clean Si(001)-2×1, band of the Si-H stretch of SiH bonded to two Cl and Ge (one mode per cell) at the reacting site after the step SiH2Cl2(g) → SiHCl2* + H* (at the two atoms of one dimer (bare Si and bare Ge)), 2.4 nm² cell
functional: rev-vdW-DF2
remark: not checked against measurements; the product may have lower forms
infrared intensity (per cell, field normal to the surface): 0.5 km/mol

hydroxylated α-Al2O3(0001), with 15.3 bridging OH per nm², band of the Si-O stretch of O bonded to two Al and Si (mixed with the bend of OH bonded to two Al; skeletal bend at Si bonded to three C and O; one mode per cell) at the reacting site before the step O-SiMe3* + Al2Me6 → O-Al2Me5* + SiMe4 (earlier: SiMe3(NMe2) binds at O-H and loses NMe2 as HNMe2), 1.4 nm² cell
functional: GGA-PBEsol
mean length of the stretching bonds: 1.662 Å

arsenic-doped β-Ga2O3 (C2/m) at a doping level of 6.3×10²⁰ cm⁻³ (1.67% of the gallium sites), periodic neutral impurity centers of C1h symmetry, 6 O in the first coordination shell, pristine r2SCAN lattice vectors, non-SOC calculation
functional: r²SCAN
remark: not checked against measurements; another form is close in energy, and other methods may prefer it; other states lie between the host-like edges
computed change in the band gap on doping (between the host-like band edges): 0.189 eV

NiAl (Pm-3m, No. 221), Co substituting for Ni at the (110) antiphase boundary, R = 1/2[1-11], after in-plane sliding away from the ideal structure
functional: RPBE on r2SCAN geometries
remark: not checked against measurements; this method finds another magnetic state
segregation energy (on the site nearest the fault plane, negative if bound): 0.098 eV
segregation energy (on the site near the fault that is lowest in r2SCAN, but not in this method, negative if bound): 0.006 eV

AlP (F-43m) with Te on 6.25% of the P sites (1.5×10²¹ cm⁻³), periodic array of neutral dopants, at the undoped r2SCAN lattice, no spin-orbit coupling
functional: TASK on r2SCAN geometries
remark: not checked against measurements
Fermi level above the conduction band edge: 0.492 eV

Ni at the Σ5 (001) twist grain boundary in fcc Cu, one solute atom per 0.64 nm²
functional: r²SCAN
remark: not checked against measurements
free-surface segregation energy from a substitutional site in bulk Cu (negative if bound) (solute at its most stable site on either fracture surface): -0.02 eV

monoclinic Ga2O3, Li_Ga–Ti_Ga pair, charge +2, spin 3/2, on the Ga site with 4 O at a mean 1.84 Å and the Ga site with 6 O at a mean 2.00 Å, about Cs symmetry, nucleus: Ga with 4 O at 1.82 to 1.89 Å, 3.54 Å from the atom with the most spin, mean of 2 alike
functional: HSE
remark: the ground state is unsure; the isotropic part lacks core polarization
principal ⁶⁹Ga hyperfine value (smallest in size): -25.1 MHz
principal ⁶⁹Ga hyperfine value (middle in size): -26.1 MHz
principal ⁶⁹Ga hyperfine value (largest in size): -26.5 MHz

interstitially incorporated Cu in amorphous Ta39Al14N47, initial guess: largest voids, structure relaxed, mean across sites
functional: RPBE on r2SCAN geometries
remark: the same calculation in r2SCAN missed its lab check; a learned potential made the glass; an estimate, as the glass settled further at some sites; single hops understate the barrier to diffusion
solution energy at the easiest hop's saddle (against bulk Cu): 2.58 eV

Si-N bond scission by aqueous HF in SiF3-NHSiH3 (a model cluster for Si3N4), 1 M etchant, 2 more waters treated explicitly, associative channel
functional: PBE0-D3(BJ)/SMD//B3LYP-D4
remark: this method missed its lab check; rough, as its top isn't a saddle; ωB97M-V's Si-N barriers are far below those from measured etch rates
Gibbs energy barrier at 25 °C (largest rise from the reactants or any minimum reached first): 41.8 kJ/mol
log10 of the Eyring rate per bond in s⁻¹ (25 °C, 1 mol/L of etchant): 5.5

amorphous mixed oxide of indium, gallium and zinc in the atomic proportions 2:3:1, In atom (bonded to 6 O at 2.10 to 2.30 Å), quenched, defect-free, sample ID 8
functional: LAK on r2SCAN geometries
remark: such values missed their lab check, which had only other elements; a learned potential made the glass
quadrupole coupling C_Q of ¹¹⁵In: -144 MHz

oxidation of the Si-C linkage of Si(OH)F2-CH2SiH3 (a SiC or SiCO cluster model) by H2O2 in aqueous solution, stepwise oxidation mechanism, 3 additional explicit waters, etchant concentration 1 mol/L
functional: r2SCAN-D4/SMD//B3LYP-D4
remark: this method missed its lab check; in ωB97M-V/SMD it lies below a neighboring minimum, so is no barrier from that side
Gibbs energy of the first transition state relative to the separated reactants (Si-O forms and H transfer, 25 °C): 42.6 kJ/mol

HfZrO4 (Pc), F on O's site next to interstitial H, on the O site with 1 Hf + 2 Zr neighbours at a mean 2.11 Å, net spin 0 μB at charge 0 and 1 μB at charge -1
functional: r²SCAN
remark: one charge is never the lowest (negative U)
mass-weighted displacement ΔQ between the charge states (0/-1): 3.73 amu^½ Å
largest displacement of an atom between the charge states (0/-1): 0.27 Å

a-In-Ga-O (cation ratio In:Ga = 3:1), In atom (bonded to 5 O; 2.98 Å from the defect) at interstitial H (charge +1; as a hydroxyl; nearest metals Ga at 2.2 Å, In at 2.6 Å, In at 3.0 Å, Ga at 3.1 Å and In at 3.2 Å)
functional: LAK on r2SCAN geometries
remark: such values missed their lab check, which had only other elements; a learned potential made the glass
quadrupole coupling C_Q of ¹¹⁵In: 187 MHz

bixbyite In2O3 (Ia-3), Ga on In's site next to Mo on In's site, charge +3, on the In site with 6 O at 2.13 to 2.23 Å, atom: Mo with 6 O at 1.81 to 2.17 Å, part of the defect
functional: r2SCAN ΔSCF
remark: such values missed their lab check, which had only other elements
initial-state part of the Mo 3d shift (relative to Mo on In's site at charge +3): -0.13 eV

amorphous mixed oxide of indium, gallium and zinc in the atomic proportions 3:1:1, O atom (of a hydroxyl; neighbours In at 2.17 Å (which has 5 O), In at 2.37 Å (6 O), In at 2.55 Å (6 O); H at 0.993 Å; 0.99 Å from the defect) at interstitial H (charge +1; as a hydroxyl; nearest metals In at 2.4 Å, Zn at 2.6 Å, In at 2.6 Å, In at 2.9 Å and Ga at 3.0 Å), spectrum broadened by 1 eV, photon energies calibrated using the experimental ZnO peak
functional: LAK with a full core hole on r2SCAN geometries
remark: not checked against measurements; a learned potential made the glass
peak cross-section of the O K-edge absorption (1st of 2 peaks): 1.27 Mb
peak cross-section of the O K-edge absorption (2nd of 2 peaks): 0.40 Mb

F-covered Ru(10-10) at a coverage of 8.7 F atoms/nm², starting from the clean surface, removal of one surface atom as Ru(g), 0.92 nm² surface cell
functional: r2SCAN+rVV10
remark: not checked against measurements; an upper bound; its electronic state is in doubt; r2SCAN+rVV10's magnetism here may be an artefact
removal energy (at the easiest site found, with any ligands taken from the surface): 7.26 eV

GaP, N_P–H_i pair, charge -1, C2v symmetry, local vibrational mode: the 6th highest of 6
functional: r²SCAN
remark: the cell may be too small
share of the mode's kinetic energy (on the defect's N): 0.74
angle of the motion from a ⟨110⟩ direction (for the defect's N): 0 degrees

W (Im-3m, No. 229), ordered Ga-for-W substitution (1 per 16 W sites), charge-neutral W15Ga cell with Pm-3m symmetry, uniaxial tensile loading along [100], all other stress components relaxed to zero
functional: r²SCAN
remark: not checked against measurements; earlier instabilities weren't tested
ideal tensile strength (first peak of the true stress): 25.8 GPa
engineering tensile strain at the peak stress: 15 %
change in the ideal tensile strength from the pure host's: -20.3 %

InGaZnO4 (R3m) containing 3.1×10²¹ cm⁻³ of Br_O defects (6.25% of O sites), layered crystal, Ga and Zn never sharing a layer, neutral dopant supercell, 3m site bonded to 1 Ga and 3 Zn, cell not relaxed after doping (undoped r2SCAN lattice), no spin-orbit
functional: r²SCAN
remark: not checked against measurements; the structure may be peculiar to so small a cell
number of free electrons per dopant: 1

Zn2SnO4 (P4122) doped with 1.5×10^21 cm^-3 Sb on Sn sites (12.5% substitution), periodic dopants in charge state q = 0, undoped lattice parameters from r2SCAN, w/o SOC
functional: r²SCAN
remark: the same calculation in HSE06 missed its lab check
optical effective mass of the electrons: 0.471 m_e
unscreened plasma energy: 2.13 eV

Co (P6_3/mmc, No. 194), (10-11) surface, 16.9 Å thick slab, relaxed (1×1) surface, cleaved between atomic layers 1.56 Å apart
functional: GGA-PBEsol
work function: 5.0 eV
measured: Co (phase not stated): work function 5 eV (clean surface in vacuum)

Al(CH3CH(CH2)CH3)2(iPr-amd) adsorbed on Al/Cu-terminated η2-CuAl(001) (axes b < c < a), iPr-amd: N,N'-diisopropylacetamidinate
functional: RPBE//rev-vdW-DF2
remark: the same calculation in rev-vdW-DF2 missed its lab check; some starts fell apart, so it may be short-lived
adsorption energy (negative if bound): 1.34 eV
formation energy (against Al(s), CH4(g), NH3(g) and H2(g)): 15.16 eV

Si-N bond scission by aqueous H3PO4 in Si(NH2)2F-NHSiH3 (a model cluster for Si3N4), 1 M etchant, 6 more waters treated explicitly, associative channel
functional: ωB97M-V/SMD//B3LYP-D4
remark: this method missed its lab check; in ωB97M-V/SMD it lies below a neighboring minimum, so is no barrier from that side
Gibbs energy of the fifth transition state relative to the separated reactants (H transfer, 25 °C): -61.1 kJ/mol

InP (F-43m), ordered alloy with Si on 1 of 8 P sites, neutral In8P7Si cell of symmetry F-43m, in tension along [111], other stresses relaxed
functional: RPBE
true tensile stress (at 1% tensile strain): 0.74 GPa
true tensile stress (at 2.5% tensile strain): 1.85 GPa
true tensile stress (at 5% tensile strain): 3.77 GPa
true tensile stress (at 7.5% tensile strain): 5.61 GPa
true tensile stress (at 10% tensile strain): 7.22 GPa
true tensile stress (at 12.5% tensile strain): 8.43 GPa

CO2(ads) on O-precovered Ir(211) with an O areal density of 5.5 × 10^14 cm⁻², surface cell area 1.09 nm²
functional: optB88-vdW//rev-vdW-DF2
remark: the same calculation in rev-vdW-DF2 missed its lab check on clean surfaces
adsorption energy (negative if bound): -0.33 eV

TaC (Fm-3m, No. 225), Sb_Ta defect
functional: RPBE on r2SCAN geometries
remark: not checked against measurements
solution energy (against bulk Sb and bulk Ta): 6.18 eV

hafnon (HfSiO4), P_Si–Y_Hf pair, charge -1, spin 1/2, about C1 symmetry, nucleus: O with 1 P at 1.68 Å and 2 Hf at 2.08 to 2.19 Å, 1.68 Å from the atom with the most spin
functional: DD-PBE0 on HSE06 geometries
remark: this charge is never the stable one
isotropic ¹⁷O hyperfine coupling a: -144 MHz
axial ¹⁷O hyperfine coupling b (A∥ = a + 2b): -27.2 MHz
quadrupole coupling eQVzz/h of ¹⁷O: -4.04 MHz
net spin on the atom (in its Voronoi cell): 0.169 electrons

TiSi2 (Cmcm, No. 63), vacancy-assisted lithium migration, substituting for Si, with an Si vacancy partner, cell setting a < c < b
functional: optB86b-vdW on r2SCAN geometries
remark: not checked against measurements; activation energies built on it missed their lab check
migration barrier (along [100]): 0.61 eV
upper bound on the migration barrier (within the (010) plane): 0.64 eV
upper bound on the migration barrier (in all three dimensions): 1.81 eV
top of the highest hop in which the guest moves (above the lowest guest-vacancy pair): 0.22 eV

amorphous Si3N4 (NH2: 4.3 nm⁻², NH: 4.3 nm⁻²), intact adsorbed SiMe2(NMe2)2, at a coverage of 0.86/nm²
functional: r2SCAN on r2SCAN+rVV10 geometries
remark: one small patch, and a learned potential made the glass; the surface is metastable, as it has a lower form
shift of the vacuum level by the adsorbate (relative to the adsorbate-free surface): -0.14 eV

fluorinated m-HfO2(-111) slab with 18.3 F atoms per nm² of surface, C atom (bonded to H, O and 2 C) of intact adsorbed AlMe2(OiPr), at a coverage of 0.76/nm²
functional: r2SCAN+rVV10
remark: the surface is metastable, as it has a lower form; a bond of the surface opens
bond length C-H: 1.09 Å
bond length C-O: 1.47 Å
shortest bond length C-C: 1.51 Å
longest bond length C-C: 1.52 Å
height above the adsorbate-free surface's top heavy atom: 2.5 Å

amorphous mixed oxide of indium, gallium and zinc in the atomic proportions 4:1:1, O atom (bonded to 3 In and 1 Zn; 2.95 Å from the defect) at an O vacancy holding one H (charge -1; as H on metal; the missing O was bonded to 1 In and 2 Ga; nearest metals Ga at 1.6 Å, In at 1.7 Å, Ga at 2.1 Å, In at 3.5 Å and In at 3.6 Å)
functional: r²SCAN
remark: such values missed their lab check; a learned potential made the glass; it may ionize in a larger cell; metals trap two of the electrons, and in HSE06 such forms are almost never as stable as charge +1
quadrupole coupling C_Q of ¹⁷O: 2.70 MHz
field-gradient asymmetry η: 0.69

single Cl adatom on a MoSe2 monolayer
functional: r2SCAN+rVV10
remark: not checked against measurements
adsorption energy from the free atom (negative if bound): -1.012 eV